DFT results

When the (100) surface plane of Mo$_5$Si$_3$ (#140) (outer planes as cut: Mo2/Mo2/Si2/Mo2 at depths of 0.0/0.5/1.0/1.9 Å, axes: 9.7 × 9.7 × 4.9 Å) is calculated with r2SCAN+rVV10//rev-vdW-DF2 (remark: not checked against measurements), the E$_{vac}$ − E$_F$ is 4.2 eV.
We ran r²SCAN on an H atom (neighbours Zn at 1.68 Å (which has 3 O), Zn at 1.70 Å (3 O); nearest O at 2.22 and 2.37 Å; H at 2.27 Å) at an O vacancy holding two H (charge +1; as two H on metals; the missing O was bonded to 1 In and 3 Zn; nearest metals Zn at 1.8 Å, Zn at 1.9 Å, Zn at 2.1 Å, In at 2.6 Å and Ga at 3.2 Å) in a-In–Ga–Zn–O with cation ratio In:Ga:Zn = 1:1:4 (remark: a learned potential made the glass; this form is never the stable one in HSE06) and found that its s contribution to the local spin moment in the PAW sphere is 0.140 electrons.
We ran RPBE//rev-vdW-DF2 on *HCN → *CN + *H over W(110) and found that its barrier height from the adsorbed reactant to the transition state is 1.24 eV and its transition-state energy relative to the gas-phase reactant is -1.62 eV.
When the etch reaction InF3(s) + 2 Hhfac(g) → InF(hfac)2(g) + 2 HF(g) of bulk InF3 (R-3c) is calculated with ωB97M-V//r2SCAN+rVV10 (remark: only r2SCAN+rVV10 has a lab check's verdict), the overall reaction energy, normalised to the number of atoms removed is 2.14 eV.
When an Mg_Al–V_N pair at the 180° domain wall lying in the (10$\bar{1}$0) plane of wurtzite AlN (IDB* zigzag wall, q = +2, defect sites (0.333, 0.667, 0) and (0.333, 0.667, -0.5) in the paraelectric reference cell, 93 Å² of wall per defect, wall kept planar as it moves) is calculated with r2SCAN+rVV10 (remark: not checked against measurements; uncorrected for its images' field, which can attract the wall), the E$_a$ for the wall step through the defect, easier direction is 2.090 eV, the barrier to the wall stepping through the defect in the less favourable direction is 3.338 eV, the overall activation energy for the domain wall to cross the defect, easier direction is 3.822 eV and the ΔE$_{barrier}$ for the DW to pass the defect, overall, harder direction is 3.836 eV.
When a Zn atom (bonded to 4 O at 1.90 to 2.10 Å) in amorphous-phase InGaZnO$_4$ (defect-free quenched configuration #3) is calculated with r²SCAN (remark: such values missed their lab check; a learned potential made the glass), the ⁶⁷Zn quadrupolar coupling constant C_Q is -21.2 MHz and the η$_Q$ is 0.66.
We ran ωB97M-V//ωB97X-D3(BJ) on the gas-phase ion-pair formation e⁻ + SiMe2F → SiMeF⁺ + CH3⁻ + e⁻ (remark: not checked against measurements) and found that its 0 K thermochemical threshold energy is 10.96 eV.
When *Zn(C$_2$H$_5$)$_2$F → *Zn(C$_2$H$_5$)$_2$ + *F over Mo(110) is calculated with RPBE//rev-vdW-DF2 (remark: this method puts whole depositions too far uphill; a bond is so stretched that an adsorbate may be little more than its pieces), the reaction energy relative to isolated adsorbed species, without coadsorbate interactions is -0.39 eV.
When diffusion of the pair of substitutional Si and a vacancy on Ti sites along the Σ5 (210)[001] symmetric tilt grain boundary in rock-salt TiN is calculated with GGA-PBEsol (remark: not checked against measurements), the migration barrier along [1$\bar{2}$0] is 3.42 eV.
When the reaction Ir(hfac)(CO)2* + H* → Ir(CO)2* + Hhfac* on Ir(111) (Hhfac: hexafluoroacetylacetone (enol), hfac: hexafluoroacetylacetonate) is calculated with harmonic transition-state theory on RPBE//rev-vdW-DF2 (remark: the saddle is only one stage's, and another may be higher; DFT didn't follow the whole path), the common logarithm of the rate constant of the forward reaction in s⁻¹ per site, at 200 °C and unit coverages is 1.4, the common logarithm of the rate constant of the forward reaction in s⁻¹ per site, at 300 °C and unit coverages is 3.4, the common logarithm of the rate constant of the forward reaction in s⁻¹ per site, at 400 °C and unit coverages is 4.8 and the log10 of the reverse rate constant in s⁻¹ at 300 °C, per site at unit coverages is 2.3.
We ran ωB97M-V//ωB97X-D3(BJ) on I atom elimination from GeBrI$_2$ upon gas-phase electron capture to leave the GeBrI⁻ anion (remark: not checked against measurements) and found that its 0 K thermochemical threshold energy is -0.90 eV.
When polar orthorhombic Hf$_{0.5}$Zr$_{0.5}$O$_2$ whose cation sites are 6.25% Gd and 3.12% Ti, with 1.56% of the O sites vacant to compensate (zero pressure, single Zr$_{15}$Hf$_{14}$Gd$_2$TiO$_{63}$ SQS realization, uniform (no nucleation or domain walls) switching via Pbcm with through-plane O displacement past the cations) is calculated with r²SCAN (remark: the same calculation in r2SCAN+rVV10 missed its lab check; real films switch at far lower fields), the ideal coercive field from the steepest point of the switching energy profile, forward is 15.6 MV/cm and the E$_c$,int from the path's maximum slope, backward direction is 18.4 MV/cm.
We ran GGA-PBEsol on Mg-substituted wurtzite ZnO (66.7% cation-site substitution) ((0001) film, in-plane biaxial strain -1%, a single quasi-random Mg$_{32}$Zn$_{16}$O$_{48}$ configuration) (remark: not checked against measurements) and found that its a-axis lattice parameter is 3.234 angstrom and its lattice constant c is 5.184 angstrom.
When m-ZrO$_2$ (space group P21/c) with substitutional Gd at 12.5% and Ge at 6.25% of cation sites plus charge-compensating vacancies at 3.12% of O sites (relaxed lattice parameters and positions (zero stress), one Zr$_{26}$Gd$_4$Ge$_2$O$_{62}$ SQS, no configurational averaging) is calculated with r²SCAN (remark: not checked against measurements), the one third of the trace of the optical dielectric tensor is 4.65.
We ran PBEsol ΔSCF on r2SCAN+rVV10 geometries on a C atom (bonded to 3 H and O) of intact adsorbed MeOH on am-HfO$_2$ with a surface OH concentration of 6.7 per nm² (0.84 nm⁻² coverage) (remark: its lab check passed, but had no case like this; one small patch, and a learned potential made the glass) and found that its E$_B$(C 1s) (adsorbate-free surface E$_{vac}$ = 0, calibrated to one experimental line) is 291.12 eV.
When the gas-phase reaction LiF → Li + F is calculated with ωB97M(2)//PBE0-D3(BJ) (remark: not checked against measurements), the bond dissociation energy at 298 K (as an enthalpy) is 560.5 kJ/mol.
We ran r²SCAN on the fcc Cu(111) / C40 NbSi2(0001) junction (listed from the bottom up, matched at 4:1 surface cells, strained by up to 2.7%, each crystal's close-packed rows turned from the last one's by 28°) (remark: an idealized interface) and found that its interplanar distance across the Cu/NbSi$_2$ interface (Cu lower, NbSi$_2$ upper) is 2.11 angstrom, its shortest Cu-Si distance between the lower Cu and the upper NbSi$_2$ is 2.39 angstrom and its shortest Cu-Nb distance between the lower Cu and the upper NbSi$_2$ is 2.51 angstrom.
We ran scalar-relativistic LDA on a pair of neutral Ca and Ag atoms in vacuum (pair energy minus the sum of the isolated-atom energies, lowest state found) (remark: not checked against measurements) and found that its interaction energy at a separation of 0.25 Å is 9733.8 eV, its interaction energy at a separation of 0.3 Å is 6482.9 eV, its interaction energy at a separation of 0.35 Å is 4363.1 eV, its interaction energy at a separation of 0.4 Å is 3051.2 eV, its interaction energy at a separation of 0.45 Å is 2203.8 eV and its interaction energy at a separation of 0.5 Å is 1632.5 eV.
When a surface Si atom (bonded to 2 Co and Si, and to 2 O of the adsorbate; 1.3 Å below the adsorbate-free surface's top heavy atom) beside reacted O3 (split into 2 × O (on Si) and O (on Co and Si)) on adsorbate-free (111) surface of CoSi$_2$ with Si/Co/Si as its top three atomic layers (0.91 nm⁻² coverage) is calculated with r2SCAN on r2SCAN+rVV10 geometries (remark: other products may be lower), the atoms-in-molecules (AIM) charge on Si in the ground state is 1.60 e and the final-state Bader charge of Si, including the core-hole charge is 0.94 e.
When interstitial H (charge 0; as H on metal; nearest metals Zn at 1.8 Å, Zn at 1.9 Å, Zn at 2.2 Å, Zn at 2.6 Å and Zn at 2.8 Å) in non-crystalline Ga-Zn oxide of metal composition Ga:Zn = 1:1 is calculated with HSE06 on r2SCAN geometries (remark: not checked against measurements; a learned potential made the glass; the structure isn't a minimum in HSE06; this form is never the stable one in HSE06), the RMS field spread σ$_B$ of the whole In, Ga and H EPR hyperfine pattern about its center of gravity is 15.3 mT, the rms width of the whole ESR spectrum from In, Ga and H hyperfine coupling with the dominant nucleus omitted is 1.0 mT and the PR_spin (fraction of cell, ≈160 atoms) is 0.042.
We ran r2SCAN+rVV10 on the P21/c monoclinic phase of Hf$_{0.5}$Zr$_{0.5}$O$_2$ with Gd dopants at 12.5% of cation sites and charge-neutralizing O vacancies at 3.12% of sites (epitaxially strained to the (001) plane of the polar phase at 0% biaxial strain, in its own lowest-energy orientation, single Hf$_{14}$Zr$_{14}$Gd$_4$O$_{62}$ SQS) and found that its cell volume divided by the number of cation sites is 35.24 Å3 and its mean in-plane stress (tensile positive) is -1.2 GPa.
When the ligand-exchange pathway from SiCl(CH$_3$)$_3$ + SiH$_2$Cl$_2$ to SiCl$_2$(CH$_3$)$_2$ + SiH$_2$ClCH$_3$ in the gas phase is calculated with r2SCAN-D4//ωB97X-D3(BJ) (remark: not checked against measurements), the enthalpy barrier at 298 K with respect to the free reactants on the singlet potential energy surface is 227.1 kJ/mol.
When the reaction O-H* + AlMe3 → O-AlMe2* + CH4 (AlMe3 = trimethylaluminium) at a full inhibitor layer of (dimethylamino)trimethylsilane (bound by SiMe3(NMe2) + H* → SiC3H9* + C2H7N; 2.7 per nm²) on amorphous Al2O3 with 7.2 OH per nm² (1.11 nm² cell, gas at 10 Pa) is calculated with transition-state theory on ωB97M-V//r2SCAN+rVV10 (remark: not checked against measurements; one patch of a glass that a learned potential made; the slab has a lower form; with estimated vibrations), the log10 of the net turnover frequency in s⁻¹ at 150 °C, neglecting competing reactions is 1.0, the log10 of the net turnover frequency in s⁻¹ at 250 °C, neglecting competing reactions is 0.4 and the log10 of the net turnover frequency in s⁻¹ at 350 °C, neglecting competing reactions is -0.1.
We ran r2SCAN+rVV10 on the reaction Si2H6(g) → SiH3* + SiH3* (dissociative adsorption) at the two atoms of one dimer (bare Si and bare Si) on otherwise Cl-passivated Si(001)-2×1 surface (2.36 nm² slab cell) and found that its Si-Si distance at the transition state (a bond that the reaction forms, shorter of two) is 3.02 Å, its Si-Si distance at the transition state (a bond that the reaction forms, longer of two) is 3.37 Å, its d(Si–Si) at the TS (bond cleaved) is 2.41 angstrom and its lower bound on the TS imaginary frequency is 74 cm⁻¹.
When gaseous TaMeCl⁺ (triplet, cation of: chloro(methyl)tantalum) is calculated with ωB97M-V//ωB97X-D3(BJ) (remark: the singlet is spin-contaminated, so the true gap is probably about twice this), the singlet–triplet splitting ΔE$_{ST}$ (singlet minus triplet, no ZPE) is 0.12 eV.
When the reaction Rh(acac)(CO)2* → Rh(CO)2* + acac* on Rh(111) precovered with 10.2 Si per nm² (1.57 nm² cell, acac: acetylacetonate) is calculated with rev-vdW-DF2 (remark: this method missed its lab check on clean surfaces' barriers; it binds differently on the clean surface), the ΔE$_{TS}$ relative to the clean surface (gas-phase reference for both) is -0.40 eV.
When one CH4 molecule in organosilicate glass (SiCOH) with two methyl groups to three Si (modelled as Si27C18O45H54) (at one cell's lowest site, centred 3.05 Å from the nearest atom of the undisturbed glass, closest contact H to H 2.53 Å, at rest) is calculated with r2SCAN+rVV10 (remark: the glass is a bond-switching model), the maximum guest harmonic frequency in the frozen-host approximation is 3150 cm⁻¹, the 2nd highest harmonic frequency of the guest (host atoms fixed) is 3140 cm⁻¹, the 3rd highest harmonic eigenfrequency of the guest with the glass immobilised is 3130 cm⁻¹, the harmonic vibrational frequency of the guest's 4th highest mode with the glass atoms frozen is 3020 cm⁻¹, the harmonic vibrational frequency of the guest's 5th highest mode with the glass atoms frozen is 1540 cm⁻¹ and the harmonic vibrational frequency of the guest's 6th highest mode with the glass atoms frozen is 1530 cm⁻¹.
We ran rev-vdW-DF2 on SiHI$_3$* → SiHI$_2$* + I* on the Si-terminated NiSi$_2$(111) surface (remark: this method missed its lab check; the saddle is mainly another motion than the bond's breaking) and found that its barrier height from the adsorbed reactant to the transition state is 0.27 eV and its transition-state energy relative to the gas-phase reactant is -0.42 eV.
We ran RPBE//rev-vdW-DF2 on the reaction Ni(iPr-amd)2(g) → Ni(s) + 2 CH3CH(CH3)NC(CH3)NC(CH3)CH3(g) + H2(g) (iPr-amd: N,N'-diisopropylacetamidinate) (remark: this method missed its lab check, putting depositions too far uphill) and found that its ΔE$_{rxn}$ (electronic) is 0.09 eV, its Gibbs reaction energy at 200 °C, all gases at 1 bar each is -1.93 eV, its Gibbs reaction energy at 300 °C, all gases at 1 bar each is -2.29 eV and its Gibbs reaction energy at 400 °C, all gases at 1 bar each is -2.64 eV.
We ran r²SCAN on a free-standing 0.72 nm thick (0001) film of TaN (P-6m2) (5 atomic layers, both faces Ta-terminated, with 6.7 Cl atoms/nm² adsorbed in an ordered layer on the top face) (remark: a slightly lower magnetic state may exist) and found that its DOS(E$_F$) normalised by the number of atoms in the conductor is 0.379 states/(eV atom).
When adsorbed CHCNCH on Ru(10$\bar{1}$1) is calculated with rev-vdW-DF2, the adsorbate net charge from Bader charge analysis is -0.95 e, the ΔΦ$_{ads}$ at an area of 0.93 nm² per adsorbate is -0.11 eV and the highest adsorbate normal-mode frequency (harmonic approximation) is 2978 cm⁻¹.
When the gas-phase reaction Si(NMe2)3(OSiH3) → Si(NMe2)3 + OSiH3 is calculated with a collision-limit estimate on r2SCAN-D4//PBE0-D3(BJ) (remark: not checked against measurements), the log10 of an upper bound on the high-pressure rate constant in s⁻¹ at 200 °C is -40.9, the log10 of an upper bound on the high-pressure rate constant in s⁻¹ at 300 °C is -30.3 and the log10 of an upper bound on the high-pressure rate constant in s⁻¹ at 400 °C is -22.9.